Simulation summary

rhombohedral Tl$_3$BiSe$_4$ (R$\bar{3}$m) was studied in r²SCAN+rVV10, where its unscreened plasma frequency equals 0.31 eV, its rms electron group velocity at E$_F$ equals 2.45 ×10⁵ m/s, its smallest principal plasma frequency equals 0.26 eV, its ω$_p$,max equals 0.38 eV and its resistivity × MFP along the best axis equals 964 ×10⁻¹⁶ Ω m². Within r²SCAN+rVV10, rhombohedral K$_3$Ce$_3$GeS$_8$ (R$\bar{3}$m) is found to have an unscreened plasma frequency of 0.16 eV, an rms electron group velocity at E$_F$ of 0.15 ×10⁵ m/s, a product of resistivity and mean free path of 325 ×10⁻¹⁶ Ω m², a smallest principal plasma frequency of 0.02 eV, an ω$_p$,max of 0.20 eV and a resistivity × MFP along the best axis of 219 ×10⁻¹⁶ Ω m². Within DFT-r2SCAN, orthorhombic Nb$_3$ZnC (Cmcm) is found to have an unscreened plasma frequency of 3.27 eV, an rms electron group velocity at E$_F$ of 3.24 ×10⁵ m/s, a product of resistivity and mean free path of 15.6 ×10⁻¹⁶ Ω m², a smallest principal plasma frequency of 2.37 eV, an ω$_p$,max of 4.46 eV and a resistivity × MFP along the best axis of 8.94 ×10⁻¹⁶ Ω m². MgZrPt4Zn2 (P4/mmm) was studied in DFT-r2SCAN, where its unscreened plasma frequency equals 5.53 eV, its rms electron group velocity at E$_F$ equals 8.07 ×10⁵ m/s, its product of resistivity and mean free path equals 13.3 ×10⁻¹⁶ Ω m², its smallest principal plasma frequency equals 2.65 eV, its ω$_p$,max equals 6.51 eV and its resistivity × MFP along the best axis equals 9.87 ×10⁻¹⁶ Ω m². Within DFT-r2SCAN, hexagonal LaRh$_3$Sn$_2$ (P6mm) is found to have an unscreened plasma frequency of 4.46 eV, an rms electron group velocity at E$_F$ of 7.21 ×10⁵ m/s, a product of resistivity and mean free path of 18.4 ×10⁻¹⁶ Ω m², a smallest principal plasma frequency of 3.24 eV, an ω$_p$,max of 6.21 eV and a resistivity × MFP along the best axis of 10.5 ×10⁻¹⁶ Ω m². orthorhombic Ca$_2$Co$_5$C$_4$ (Fmmm) was studied in DFT-r2SCAN, where its unscreened plasma frequency equals 3.14 eV, its rms electron group velocity at E$_F$ equals 3.19 ×10⁵ m/s, its product of resistivity and mean free path equals 17.0 ×10⁻¹⁶ Ω m², its smallest principal plasma frequency equals 2.34 eV, its ω$_p$,max equals 3.80 eV and its resistivity × MFP along the best axis equals 11.4 ×10⁻¹⁶ Ω m². orthorhombic Sr$_2$Cu$_5$Ga$_4$ (Fmmm) was studied in DFT-r2SCAN, where its unscreened plasma frequency equals 4.12 eV, its rms electron group velocity at E$_F$ equals 5.68 ×10⁵ m/s, its product of resistivity and mean free path equals 17.5 ×10⁻¹⁶ Ω m², its smallest principal plasma frequency equals 3.39 eV, its ω$_p$,max equals 4.69 eV and its resistivity × MFP along the best axis equals 13.8 ×10⁻¹⁶ Ω m². Within DFT-r2SCAN, WPd5Au4 (P4/mmm) is found to have an unscreened plasma frequency of 5.61 eV, an rms electron group velocity at E$_F$ of 6.32 ×10⁵ m/s, a product of resistivity and mean free path of 10.5 ×10⁻¹⁶ Ω m², a smallest principal plasma frequency of 3.92 eV, an ω$_p$,max of 6.29 eV and a resistivity × MFP along the best axis of 8.20 ×10⁻¹⁶ Ω m². Within DFT-r2SCAN, orthorhombic V$_2$Rh$_3$Si (Cmmm) is found to have an unscreened plasma frequency of 3.00 eV, an rms electron group velocity at E$_F$ of 3.36 ×10⁵ m/s, a product of resistivity and mean free path of 20.8 ×10⁻¹⁶ Ω m², a smallest principal plasma frequency of 1.62 eV, an ω$_p$,max of 4.04 eV and a resistivity × MFP along the best axis of 12.7 ×10⁻¹⁶ Ω m². Within DFT-r2SCAN, hexagonal La$_3$Pt$_{13}$B$_2$ (P6/mmm) is found to have an unscreened plasma frequency of 3.03 eV, an rms electron group velocity at E$_F$ of 2.80 ×10⁵ m/s, a product of resistivity and mean free path of 17.8 ×10⁻¹⁶ Ω m², a smallest principal plasma frequency of 2.58 eV, an ω$_p$,max of 3.76 eV and a resistivity × MFP along the best axis of 10.7 ×10⁻¹⁶ Ω m². Within r²SCAN+rVV10, CsTlSb (P-1) is found to have an unscreened plasma frequency of 0.33 eV, an rms electron group velocity at E$_F$ of 3.00 ×10⁵ m/s, a smallest principal plasma frequency of 0.16 eV, an ω$_p$,max of 0.52 eV and a resistivity × MFP along the best axis of 689 ×10⁻¹⁶ Ω m². La3N2Cl (P63/mmc) was studied in DFT-r2SCAN, where its unscreened plasma frequency equals 3.06 eV, its rms electron group velocity at E$_F$ equals 4.44 ×10⁵ m/s, its product of resistivity and mean free path equals 24.5 ×10⁻¹⁶ Ω m², its smallest principal plasma frequency equals 0.66 eV, its ω$_p$,max equals 3.72 eV and its resistivity × MFP along the best axis equals 16.7 ×10⁻¹⁶ Ω m². Cs4RbAu2H (C2/m) was studied in DFT-r2SCAN, where its unscreened plasma frequency equals 1.82 eV, its rms electron group velocity at E$_F$ equals 3.36 ×10⁵ m/s, its product of resistivity and mean free path equals 52.7 ×10⁻¹⁶ Ω m², its smallest principal plasma frequency equals 1.37 eV, its ω$_p$,max equals 2.08 eV and its resistivity × MFP along the best axis equals 40.7 ×10⁻¹⁶ Ω m². cubic HfCoPdGa (F$\bar{4}$3m) was studied in DFT-r2SCAN, where its unscreened plasma frequency equals 3.57 eV, its rms electron group velocity at E$_F$ equals 4.77 ×10⁵ m/s and its product of resistivity and mean free path equals 18.8 ×10⁻¹⁶ Ω m². Within DFT-r2SCAN, Mg3ZrCo8 (R3m) is found to have an unscreened plasma frequency of 3.68 eV, an rms electron group velocity at E$_F$ of 2.79 ×10⁵ m/s, a product of resistivity and mean free path of 12.7 ×10⁻¹⁶ Ω m², a smallest principal plasma frequency of 3.34 eV, an ω$_p$,max of 3.84 eV and a resistivity × MFP along the best axis of 11.5 ×10⁻¹⁶ Ω m². Within DFT-r2SCAN, orthorhombic LaPd$_6$Au$_6$ (Immm) is found to have an unscreened plasma frequency of 4.22 eV, an rms electron group velocity at E$_F$ of 5.31 ×10⁵ m/s, a product of resistivity and mean free path of 15.8 ×10⁻¹⁶ Ω m², a smallest principal plasma frequency of 4.04 eV, an ω$_p$,max of 4.45 eV and a resistivity × MFP along the best axis of 13.9 ×10⁻¹⁶ Ω m². Within DFT-r2SCAN, monoclinic Ti$_3$WB$_4$ (Pm) is found to have an unscreened plasma frequency of 3.78 eV, an rms electron group velocity at E$_F$ of 3.80 ×10⁵ m/s, a product of resistivity and mean free path of 14.2 ×10⁻¹⁶ Ω m², a smallest principal plasma frequency of 2.79 eV, an ω$_p$,max of 5.03 eV and a resistivity × MFP along the best axis of 8.34 ×10⁻¹⁶ Ω m². Within r²SCAN+rVV10, trigonal La$_3$SbTe$_2$ (P$\bar{3}$m1) is found to have an unscreened plasma frequency of 4.06 eV, an rms electron group velocity at E$_F$ of 6.39 ×10⁵ m/s, a product of resistivity and mean free path of 19.7 ×10⁻¹⁶ Ω m², a smallest principal plasma frequency of 3.93 eV, an ω$_p$,max of 4.12 eV and a resistivity × MFP along the best axis of 19.1 ×10⁻¹⁶ Ω m². TaW (P4/nmm) was studied in DFT-r2SCAN, where its unscreened plasma frequency equals 7.43 eV, its rms electron group velocity at E$_F$ equals 7.81 ×10⁵ m/s, its product of resistivity and mean free path equals 7.30 ×10⁻¹⁶ Ω m², its smallest principal plasma frequency equals 7.17 eV, its ω$_p$,max equals 7.56 eV and its resistivity × MFP along the best axis equals 7.03 ×10⁻¹⁶ Ω m². Within DFT-r2SCAN, cubic Au$_4$Si (Im$\bar{3}$m) is found to have an unscreened plasma frequency of 1.31 eV, an rms electron group velocity at E$_F$ of 4.18 ×10⁵ m/s and a product of resistivity and mean free path of 184 ×10⁻¹⁶ Ω m². hexagonal ZrCu$_3$Zn$_2$ (P6$_3$/mmc) was studied in DFT-r2SCAN, where its unscreened plasma frequency equals 3.99 eV, its rms electron group velocity at E$_F$ equals 4.35 ×10⁵ m/s, its product of resistivity and mean free path equals 14.7 ×10⁻¹⁶ Ω m², its smallest principal plasma frequency equals 3.64 eV, its ω$_p$,max equals 4.16 eV and its resistivity × MFP along the best axis equals 13.6 ×10⁻¹⁶ Ω m². Within DFT-r2SCAN, orthorhombic Zr$_3$AuO (Cmcm) is found to have an unscreened plasma frequency of 3.02 eV, an rms electron group velocity at E$_F$ of 3.09 ×10⁵ m/s, a product of resistivity and mean free path of 18.2 ×10⁻¹⁶ Ω m², a smallest principal plasma frequency of 2.33 eV, an ω$_p$,max of 4.05 eV and a resistivity × MFP along the best axis of 11.3 ×10⁻¹⁶ Ω m². orthorhombic Sr$_3$Pt$_2$Ga$_3$ (Cmcm) was studied in DFT-r2SCAN, where its unscreened plasma frequency equals 3.00 eV, its rms electron group velocity at E$_F$ equals 4.11 ×10⁵ m/s, its product of resistivity and mean free path equals 24.2 ×10⁻¹⁶ Ω m², its smallest principal plasma frequency equals 1.73 eV, its ω$_p$,max equals 4.41 eV and its resistivity × MFP along the best axis equals 11.3 ×10⁻¹⁶ Ω m². tetragonal Fe$_2$Rh$_9$Zn (P4/mmm) was studied in DFT-r2SCAN, where its unscreened plasma frequency equals 4.28 eV, its rms electron group velocity at E$_F$ equals 3.30 ×10⁵ m/s, its product of resistivity and mean free path equals 9.95 ×10⁻¹⁶ Ω m², its smallest principal plasma frequency equals 3.60 eV, its ω$_p$,max equals 4.58 eV and its resistivity × MFP along the best axis equals 8.82 ×10⁻¹⁶ Ω m².